Computed values

Task: estimate the r2SCAN+D3(BJ) result for monoclinic Se5TaTeZr2 [Cm, monoclinic].
Answer: formation energy from the elements -1.24 eV atom⁻¹

Task: estimate the r²SCAN result for SrPd2P4 [I4/mmm].
Answer: D(E) averaged from about 0.2 eV below to about 0.2 eV above E_F 0.153 states/eV per atom

Task: estimate the r²SCAN result for a (110) slab of tetragonal Fe3Ni5Pt2 [P4/mmm, tetragonal] (5.5 Å thick film).
Answer: γ_surf 2.26 J/m²

Q: What does rev-vdW-DF2 give for Nb substituting for Hf (Nb_Hf) (14-fold site) in tetragonal AuFe2Hf5 [I4/mcm, tetragonal] (substituted fraction x = 1/20) (remark: doubtful: it includes the strain energy of another functional's geometry)?
A: The substitution energy E_sub is 0.67 eV.

Task: estimate the SOGGA result for monoclinic Ca6S5 [C2/m, monoclinic].
Answer: atomic volume 24.1 A^3/atom

Q: What does r2SCAN+rVV10 give for Au substituting for Pt (Au_Pt) in A15 Mo3Pt (substituted fraction x = 1/8)?
A: The substitution energy E_sub is 1.10 eV.

Q: What does OFR2 give for MgIrAgIn [F-43m]?
A: The D(E) averaged from about 0.4 eV below to about 0.4 eV above E_F is 0.385 states/eV per atom.

Task: estimate the r²SCAN result for the (100) surface of W3CrB4 [Imm2] (4.6 Å film).
Answer: magnetic moment per atom 0.22 μB per atom

Task: estimate the HISS+SOC result for As substituting for P (As_P) in skutterudite IrP3 (substituted fraction x = 1/24).
Answer: theoretical widest gap in the density of states around E_F 1.016 eV and theoretical occupied-unoccupied gap 1.016 eV

Q: What does HSE06 give for Ni substituting for Pt (Ni_Pt) in rhombohedral Ca2Pt3Sn [R-3m, rhombohedral] (substituted fraction x = 1/12)?
A: The D(E) averaged from about 0.4 eV below to about 0.4 eV above E_F is 0.327 states/eV per atom.

Q: What does HISS+SOC give for a neutral Se antisite on the Te site (Se_Te) (site 2 of 4) in monoclinic Hg6Se3Te4Zn [Cm, monoclinic] (42-atom host supercell)?
A: The theoretical occupied-unoccupied gap is 0.094 eV.

Q: What does PBEsol give for orthorhombic Ag3Cu2IrNi6 [Immm, orthorhombic]?
A: The D(E) averaged from about 0.4 eV below to about 0.4 eV above E_F is 1.304 states/eV per atom, the spin polarisation near the Fermi level is -22.70 %, the max. atomic spin moment m_s is 0.369 μB and the mixing enthalpy with respect to Immm IrNi6Cu5 and Immm IrNi6Ag5 is 43.61 meV atom⁻¹.

Task: estimate the r²SCAN result for the (100) surface of BaAg2SiS2Te2 [C2] (7.1 Å film).
Answer: ionisation energy 5.58 eV

Q: What does HISS give for the (100) surface of Ga2AlNP2 [I-4m2] (7.3 Å film)?
A: The ionisation energy is 5.91 eV.

Task: estimate the r²SCAN result for the (10-10) surface of YSeF [P63/mmc] (7.0 Å film).
Answer: γ_surf 0.84 J/m²

Q: What does r²SCAN give for tetragonal Bi4Ni [P4/nbm, tetragonal] (remark: doubtful)?
A: The atomic volume is 29.2 A^3/atom.

Task: estimate the r²SCAN result for a (100) slab of tetragonal NpRu2Si2 [I4/mmm, tetragonal] (4.1 Å thick film).
Answer: theoretical E_g 0.00 eV

Task: estimate the optB86b-vdW result for the neutral Al vacancy (V_Al) in monoclinic AlIn3Sb4 [C2, monoclinic] (48-site supercell, all Δμ = 0 relative to the elemental phases) (remark: doubtful: it includes the strain energy of another functional's geometry).
Answer: formation enthalpy 1.92 eV

Task: estimate the r²SCAN result for a (110) slab of orthorhombic La2Ni3 [Cmce, orthorhombic] (4.4 Å thick film) (remark: doubtful: it includes the strain energy of another functional's geometry).
Answer: γ_surf 0.83 J/m²

Task: estimate the HSE06 result for a (11-20) slab of trigonal Al2C2CrNb3 [P3m1, trigonal] (7.6 Å thick film).
Answer: D(E) averaged from about 0.2 eV below to about 0.2 eV above E_F 0.355 states/eV per atom, spin polarisation near the Fermi level 12.98 % and max. atomic spin moment m_s 2.566 μB

Q: What does BEEF-vdW give for monoclinic FeMn2Ni2 [C2/m, monoclinic]?
A: The theoretical E_g is 0.00 eV.

Q: What does PBEsol give for a (010) thin film of Mo2V (≈11-Å-thick layer, film plane {110} in the underlying cubic frame, outermost V exchanged for Cr)?
A: The mean distance to the closest neighbouring atom is 2.530 Å, the thickness d from the bottommost to the topmost atom is 8.580 Å and the distance from a substituted site to the nearest host atom in the film is 2.429 Å.

Q: What does TM give for hexagonal C2GaInNb4 [P-6m2, hexagonal]?
A: The D(E) averaged from about 0.4 eV below to about 0.4 eV above E_F is 0.415 states/eV per atom.

Q: What does rMS-RPBEl give for the (001) surface of Ni4Au2Si7 [C2/m] (7.5 Å film)?
A: The workfunction is 4.88 eV.